When Mn$_2$InAl in P4/mmm is calculated with DFT (r2SCAN), the density of states within about 0.2 eV of the Fermi level is 0.693 states/eV per atom, the mean Fermi velocity is 3.970 10⁵ m/s, the spin polarisation near the Fermi level is -56.81 % and the largest spin moment on one atom is 3.623 μB.
We ran DFT (r2SCAN) on Sr$_2$AgZn in Amm2 and found that its density of states within about 0.2 eV of the Fermi level is 0.666 states/eV per atom and its mean Fermi velocity is 4.394 10⁵ m/s.
We ran hybrid DFT (HSE06) on half-Heusler LuPtBi in F$\bar{4}$3m and found that its density of states within about 0.2 eV of the Fermi level is 0.029 states/eV per atom.
When TiAg$_2$In in P4mm is calculated with DFT-PBEsol, the density of states within about 0.2 eV of the Fermi level is 0.754 states/eV per atom, the mean Fermi velocity is 3.466 10⁵ m/s, the shear modulus (Hill average) is 37.31 GPa, the Young's modulus (Hill average) is 100.7 GPa, the elastic constant C11 is 152.1 GPa and the elastic constant C12 is 78.74 GPa.
We ran DFT (r2SCAN) on Ta$_2$WSiC$_4$ in P3m1 and found that its density of states within about 0.2 eV of the Fermi level is 0.457 states/eV per atom.
We ran HISS+SOC on Al$_4$SnSb in P4/mmm and found that its density of states within about 0.2 eV of the Fermi level is 0.368 states/eV per atom.
When Rb$_2$WOCl$_5$ in I4mm (-0.75% uniaxial strain along [001]) is calculated with r²SCAN+D3(BJ), the density of states within about 0.2 eV of the Fermi level is 0.429 states/eV per atom, the energy relative to the unstrained cell is 0.105 meV/atom and the uniaxial stress, positive in tension is -0.144 GPa.
We ran WC+SOC on gamma-molybdenum monocarbide (+1% biaxial strain in the (0001) plane) and found that its density of states within about 0.2 eV of the Fermi level is 0.221 states/eV per atom and its mean Fermi velocity is 5.549 10⁵ m/s.
We ran MN15-L on 1T-vanadium(IV) selenide (-1.6% biaxial strain in the (0001) plane) and found that its density of states within about 0.2 eV of the Fermi level is 0.432 states/eV per atom, its mean Fermi velocity is 1.894 10⁵ m/s, its spin polarisation near the Fermi level is 80.79 % and its largest spin moment on one atom is 1.565 μB.
We ran DFT (r2SCAN) on SrRhGeSi$_2$ in I4mm and found that its density of states within about 0.2 eV of the Fermi level is 0.361 states/eV per atom, its Drude plasma energy (mean over directions) is 4.144 eV, its Drude plasma energy (in the basal plane) is 4.022 eV, its Drude plasma energy (along c) is 4.377 eV, its resistivity times mean free path, ρλ (mean over directions) is 17.90 10⁻¹⁶ Ω m² and its resistivity times mean free path, ρλ (in the basal plane) is 18.45 10⁻¹⁶ Ω m².
When Si$_7$C in Amm2 (-3% biaxial strain in the (010) plane, other dimensions held) is calculated with DFT-PBEsol, the density of states within about 0.2 eV of the Fermi level is 0.149 states/eV per atom, the energy relative to the unstrained cell is 22.64 meV/atom and the mean in-plane stress, positive in tension is -7.246 GPa.
We ran WC on HfTi3Ge2 in I4mm and found that its density of states within about 0.2 eV of the Fermi level is 0.961 states/eV per atom.
We ran DFT (r2SCAN) on V$_2$Al$_3$ in P4/m (on the lattice of Ti2Al3) and found that its density of states within about 0.2 eV of the Fermi level is 0.687 states/eV per atom.
When MnNi$_7$ in Fm$\bar{3}$m (-2.25% biaxial strain in the (001) plane, other dimensions held) is calculated with hybrid DFT (HSE06) (remark: doubtful: the cells may be in different spin or electronic states, so their differences needn't come from the stated change), the density of states within about 0.2 eV of the Fermi level is 0.392 states/eV per atom, the spin polarisation near the Fermi level is -43.05 %, the largest spin moment on one atom is 3.898 μB, the energy relative to the unstrained cell is 10.46 meV/atom and the mean in-plane stress, positive in tension is -9.013 GPa.
When Ga$_4$Sb$_3$P in P$\bar{4}$3m (-4.5% uniaxial strain along [111], other dimensions held) is calculated with DFT-PBEsol, the density of states within about 0.2 eV of the Fermi level is 0.033 states/eV per atom, the energy relative to the unstrained cell is 19.78 meV/atom and the uniaxial stress, positive in tension is -5.505 GPa.
We ran SCAN+rVV10 on ZrMo$_2$C in P6$_3$/mmc and found that its density of states within about 0.2 eV of the Fermi level is 0.693 states/eV per atom.
We ran DFT-PBEsol on In5Sn in Cmmm and found that its density of states within about 0.2 eV of the Fermi level is 0.465 states/eV per atom, its Drude plasma energy (mean over directions) is 9.347 eV and its resistivity times mean free path, ρλ (mean over directions) is 7.961 10⁻¹⁶ Ω m².
We ran HISS on PdNiGe$_2$Si$_2$ in R$\bar{3}$m (on the lattice of CoNiGe2Si2) and found that its density of states within about 0.2 eV of the Fermi level is 0.234 states/eV per atom.
When AgIn in P6$_3$/mmc is calculated with rSCAN, the density of states within about 0.2 eV of the Fermi level is 0.414 states/eV per atom and the mean Fermi velocity is 10.78 10⁵ m/s.
We ran hybrid DFT (HSE06) on W2TiSi2C5 in R3m (+3% uniaxial strain along [0001], other dimensions held) and found that its density of states within about 0.2 eV of the Fermi level is 0.258 states/eV per atom, its energy relative to the unstrained cell is 13.47 meV/atom and its uniaxial stress, positive in tension is 12.00 GPa.
When VNbCSn in P$\bar{6}$m2 is calculated with DFT (r2SCAN), the density of states within about 0.2 eV of the Fermi level is 0.564 states/eV per atom.
When germanium(IV) selenide (GeSe$_2$) in R$\bar{3}$m (on the lattice of HfSe2) is calculated with rev-vdW-DF2, the density of states within about 0.2 eV of the Fermi level is 0.603 states/eV per atom and the mean Fermi velocity is 2.796 10⁵ m/s.
We ran hybrid DFT (HSE06) on V2InN in P63/mmc and found that its density of states within about 0.2 eV of the Fermi level is 0.528 states/eV per atom.
We ran DFT-PBEsol on V$_6$SiAs in Pm$\bar{3}$ and found that its density of states within about 0.2 eV of the Fermi level is 1.193 states/eV per atom, its shear modulus (Hill average) is 96.82 GPa, its Young's modulus (Hill average) is 251.7 GPa, its elastic constant C11 is 342.7 GPa, its elastic constant C12 is 143.2 GPa and its elastic constant C44 is 94.91 GPa.
When HfCu$_3$ in Pm$\bar{3}$m (on the lattice of VCu3) is calculated with hybrid DFT (HSE06), the density of states within about 0.2 eV of the Fermi level is 0.715 states/eV per atom and the mean Fermi velocity is 4.229 10⁵ m/s.
We ran DFT-PBEsol on CoNiAg in Imm2 (on the lattice of CoNiCu) and found that its density of states within about 0.2 eV of the Fermi level is 1.231 states/eV per atom, its mean Fermi velocity is 2.393 10⁵ m/s, its spin polarisation near the Fermi level is -77.04 % and its largest spin moment on one atom is 1.596 μB.
We ran DFT-PBEsol on Ca$_2$LaCu in P4mm and found that its density of states within about 0.2 eV of the Fermi level is 1.262 states/eV per atom, its mean Fermi velocity is 2.194 10⁵ m/s, its shear modulus (Hill average) is 15.40 GPa, its Young's modulus (Hill average) is 38.91 GPa, its elastic constant C11 is 55.72 GPa and its elastic constant C12 is 12.97 GPa.
We ran AM05 on LaInSi2 in P-3m1 (-4.5% biaxial strain in the (11-20) plane, other dimensions held) and found that its density of states within about 0.2 eV of the Fermi level is 0.301 states/eV per atom.
When Pt$_2$CuAu in I4/mmm is calculated with DFT-PBEsol, the density of states within about 0.2 eV of the Fermi level is 0.897 states/eV per atom, the mean Fermi velocity is 3.765 10⁵ m/s, the shear modulus (Hill average) is 45.76 GPa, the Young's modulus (Hill average) is 128.6 GPa, the elastic constant C11 is 261.2 GPa and the elastic constant C12 is 225.9 GPa.
When RhPt$_5$ in C2/m (+1.2% uniaxial strain along [100]) is calculated with hybrid DFT (HSE06), the density of states within about 0.2 eV of the Fermi level is 1.301 states/eV per atom, the energy relative to the unstrained cell is 1.323 meV/atom and the uniaxial stress, positive in tension is 1.582 GPa.
We ran HSE03+SOC on HfZr$_3$CN$_2$ in Imm2 and found that its density of states within about 0.2 eV of the Fermi level is 0.528 states/eV per atom.
We ran TM on HfSnS$_4$ in Cmmm and found that its density of states within about 0.2 eV of the Fermi level is 0.049 states/eV per atom.